{"formula": "amorphous SiO2 with 4.1 OH per nm²", "case": "dimethylbis(methylcyclopentadienyl)hafnium adsorbed on a full inhibitor layer of bis(dimethylamino)dimethylsilane (bound by SiMe2(NMe2)2 + H* → SiC4H12N* + C2H7N; 2.1 per nm²), less one molecule per cell,, 1.45 nm² cell, gas at 10 Pa", "xc": "transition-state theory on ωB97M-V//r2SCAN+rVV10", "remark": "not checked against measurements; one patch of a glass that a learned potential made; the reference layer relaxed to a lower form; the slab has a lower form; with estimated vibrations", "log10 θ_eq of the intact molecule at 250 °C, neglecting reactions": -5.3}
{"formula": "a-Al2O3 (7.2 OH/nm²)", "case": "HfCl4 adsorbed, 1.11 nm² slab cell, gas phase at 10 Pa", "xc": "transition-state theory on optB88-vdW//r2SCAN+rVV10", "remark": "not checked against measurements; includes a surface proton's move; one patch of a glass that a learned potential made; the slab has a lower form", "log10 θ_eq of the intact molecule at 250 °C, neglecting reactions": 0.0}